Task: estimate the LDA result for the (101) face of tetragonal CaFe₂Si₂ in I4/mmm (7.2 Å thick layer).
Answer: workfunction 4.36 eV

Task: estimate the HSE12s result for the (010) face of orthorhombic Mg₈Au₃Bi₂ in Cmmm (14.6 Å thick layer).
Answer: workfunction 4.50 eV

Task: estimate the HSE12s result for the (100) face of tetragonal Ti₃CN₂ in P4/nmm (4.5 Å thick layer) (remark: doubtful).
Answer: workfunction 3.37 eV

Q: What does HSE12 give for the (10-10) face of hexagonal Zr₃CoNi₂Al₃ in P-62m (5.9 Å thick layer)?
A: The workfunction is 3.47 eV.

Task: estimate the PBEsol result for the (010) surface of PtNi3Si4 in P21/m (5.1 Å film).
Answer: workfunction 4.72 eV

Task: estimate the r²SCAN result for the (11-20) surface of CoPt in R3m (6.7 Å film).
Answer: workfunction 4.81 eV

Q: What does rev-vdW-DF2 give for a (001)-cut slab of Sc₃Zr₂Co₂ (≈15-Å-thick layer, indices in the ordered crystal's lattice basis)?
A: The workfunction is 2.82 eV.

Q: What does HSE06 give for the (110) face of tetragonal TiPd in P4/mmm (3.9 Å thick layer) (remark: doubtful)?
A: The workfunction is 3.90 eV.

Q: What does HISS+SOC give for the (100) face of orthorhombic V₄NiGa in Cmmm (7.8 Å thick layer)?
A: The workfunction is 4.32 eV.

Task: estimate the optB88-vdW result for a (001) film of Ag4Cu5 (about 12 Å thick ({531} on the underlying cubic axes), with Al for the outermost Ag).
Answer: workfunction 4.41 eV

Q: What does PBEsol+SOC give for the (111) surface of Co in Fm-3m (6.0 Å film)?
A: The workfunction is 5.16 eV.
Measurements on Co (fcc, Fm-3m) find a work function of 5 eV.

Task: estimate the HSE06 result for the (10-10) face of hexagonal SrPtZn in P-62m (12.5 Å thick layer).
Answer: workfunction 2.32 eV

Q: What does HSE06 give for a (100)-cut slab of Zr₂Ge (thickness ≈ 10 Å, Sc substituted for the outermost Zr)?
A: The workfunction is 3.39 eV.

Q: What does r²SCAN give for the (110) face of monoclinic Au₃Ag₂In₂ in C2/m (7.6 Å thick layer)?
A: The workfunction is 4.34 eV.

Task: estimate the MVS result for the (11-20) face of hexagonal NbAuAl in P6₃/mmc (8.8 Å thick layer).
Answer: workfunction 4.64 eV

Q: What does OFR2 give for a sheet of Nb2WS5Se in Cm (1 layer) (remark: doubtful)?
A: The workfunction is 5.87 eV.

Q: What does PBEsol give for a (110)-cut slab of SrCaAg₂ (thickness ≈ 11 Å, Ba substituted for the outermost Ca)?
A: The workfunction is 2.31 eV.

Task: estimate the LDA result for the (11-20) face of rhombohedral Ag₃Al in R-3m (4.3 Å thick layer).
Answer: workfunction 4.68 eV

Task: estimate the PBEsol result for a (010)-cut slab of RuCuO₄ (~9 Å thick ({100} of the parent tetragonal lattice), outermost O replaced by N).
Answer: workfunction 6.07 eV

Task: estimate the HSE06 result for the (11-20) face of rhombohedral Ta₂NbWC₄ in R3m (7.8 Å thick layer).
Answer: workfunction 4.07 eV

Task: estimate the optB86b-vdW result for a (100) film of SrPd4Si4 (about 8 Å thick (on the ordered crystal's own axes)).
Answer: workfunction 4.33 eV

Task: estimate the PBEsol result for the (110) surface of MoPt2Ge3 in Pmc21 (10.1 Å film).
Answer: workfunction 4.72 eV

Q: What does LDA give for the (010) surface of V11Cr in Cmmm (12.5 Å film)?
A: The workfunction is 5.18 eV.

Q: What does PBEsol give for the (100) face of tetragonal MgLaSn in P4/nmm (4.6 Å thick layer)?
A: The workfunction is 3.27 eV.